Within PBE, TaNbCN [Pmm2] (-1% uniaxial strain along [010]) is found to have a unit cell dimension a of 3.011 Å, a b-axis lattice constant of 5.689 Å, a c-axis lattice parameter of 5.215 Å, a ρ of 11.15 g/cc, an avg. NN distance rNN of 2.227 Å and a shortest center-to-vertex distance in the N coordination polyhedron of 2.210 Å.

the potassium yttrium chromium oxide KYCrO3 [Imm2, no. 44] was studied in PBEsol (remark: not the ground state), where its unit cell dimension a equals 3.392 Å, its b-axis lattice constant equals 3.813 Å, its c-axis lattice parameter equals 12.21 Å, its ρ equals 4.797 g/cc and its avg. NN distance rNN equals 2.066 Å.

Within r²SCAN, the Au-Ag-Sn compound AuAgSn3 [C2, no. 5] (under uniaxial strain of +1.5% in the [100] direction) is found to have a unit cell dimension a of 11.95 Å, a b-axis lattice constant of 6.388 Å, a c-axis lattice parameter of 6.277 Å, a ρ of 9.187 g/cc, an avg. NN distance rNN of 2.826 Å and a shortest center-to-vertex distance in the Au coordination polyhedron of 2.772 Å.

WMoS3Se [P3m1] (-1.5% biaxial strain in the (0001) plane) was studied in PBE+D3(BJ), where its unit cell dimension a equals 3.133 Å, its c-axis lattice parameter equals 12.34 Å, its ρ equals 7.203 g/cc, its avg. NN distance rNN equals 2.416 Å, its shortest center-to-vertex distance in the W coordination polyhedron equals 2.403 Å and its distance from W to its farthest first-shell neighbor equals 2.404 Å.

BaCaTiNbO6 [P4mm, no. 99] (at a pressure of 10 GPa) was studied in PBE, where its unit cell dimension a equals 3.954 Å, its c-axis lattice parameter equals 7.892 Å, its ρ equals 5.575 g/cc, its avg. NN distance rNN equals 2.102 Å, its shortest center-to-vertex distance in the Ba coordination polyhedron equals 2.796 Å and its distance from Ba to its farthest first-shell neighbor equals 2.884 Å.

When unstrained SiO2 (high tridymite, P63/mmc) is measured, the density is 2.2 g/cm³ (high-temperature form). When unstrained SiO2 (tridymite, P63/mmc) is measured, a = 5.046, c = 8.256 Å. Within PBEsol, β-tridymite SiO2 [P63/mmc] (-2% uniaxial strain along [1-100]) is found to have a unit cell dimension a of 5.189 Å, a c-axis lattice parameter of 8.607 Å, a ρ of 1.960 g/cc, an avg. NN distance rNN of 1.603 Å, a shortest center-to-vertex distance in the Si coordination polyhedron of 1.600 Å and a distance from Si to its farthest first-shell neighbor of 1.608 Å.

Experiment gives WTe2 (orthorhombic, Pmn21) a density of 9.43 g/cm³ (298 K). 2H-WTe2 was studied in rev-vdW-DF2, where its unit cell dimension a equals 3.536 Å, its c-axis lattice parameter equals 14.12 Å, its ρ equals 9.541 g/cc, its avg. NN distance rNN equals 2.737 Å, its shortest center-to-vertex distance in the Te coordination polyhedron equals 2.737 Å and its distance from Te to its farthest first-shell neighbor equals 2.737 Å.

Within PBE, the Mg-Mn-Al compound Mg3Mn4Al2 [P-1, no. 2] is found to have a unit cell dimension a of 5.050 Å, a b-axis lattice constant of 5.061 Å and a c-axis lattice parameter of 12.73 Å.